According to BLYP, a neutral vacant palladium site in a sheet of PdSeO3 (palladium(II) selenite) (40-atom cell) has a work function φ of 5.38 eV.
According to HSEsol, rhombohedral nickel subselenide(10-10) surface (8.6 Å film) has a work function φ of 5.22 eV.
According to EV93, Y2ZnIn(1 1 0) surface (#123) (5.1 Å film) has a work function φ of 3.11 eV.
According to HISS, PtNi2Sn4(10-11) surface (#166) (10.7 Å film) has a work function φ of 4.61 eV.
According to vdW-DF-cx, the (11-20) surface of Hf3ZrC2N2 (R3m) (4.8 Å film) has a work function φ of 3.14 eV.
According to HSE, Pt3In2Sb(0 1 0) surface (#63) (3.5 Å film) (remark: doubtful) has a work function φ of 4.22 eV.
At the r²SCAN level, LiInF3(1 1 0) surface (#2) (8.8 Å film) shows a work function φ of 5.25 eV.
At the r2SCAN+rVV10 level, the (100) surface of BeAg2SnSe4 (I-4) (11.8 Å film) (remark: doubtful: the k-mesh, or the interpolation on it, may be too coarse) shows a work function φ of 5.54 eV.
According to r2SCAN+D3(BJ), a two-dimensional structure of HfTaSnSe6 (#8) (2 layers) (remark: doubtful) has a work function φ of 5.37 eV.
At the v2-sregTM level, a (111) thin film of Pd6Zn2B (about 9 Å thick (on the ordered crystal's own axes)) shows a work function φ of 4.82 eV.
According to rVV10, a (100) thin film of SrRhZn (about 9 Å thick (on the ordered crystal's own axes), with Ru for the outermost Rh) has a work function φ of 2.47 eV.
According to GGA-PBEsol, a (110) thin film of Rh5Ni (about 8 Å thick ({100} on the underlying cubic axes), with Co for the outermost Ni) has a work function φ of 5.21 eV.
According to GGA-PBEsol, Au6Cu3Ga2(1 0 0) surface (#2) (4.6 Å film) has a work function φ of 4.84 eV.
According to r²SCAN, RuIr8(1 1 0) surface (#139) (11.5 Å film) has a work function φ of 5.57 eV.
According to r²SCAN, DyNi2P2(1 0 0) surface (#139) (3.8 Å film) (remark: doubtful: the cell isn't fully relaxed) has a work function φ of 3.77 eV.
At the r2SCAN+SOC level, Mo2PtC(10-10) surface (#164) (10.0 Å film) shows a work function φ of 4.16 eV.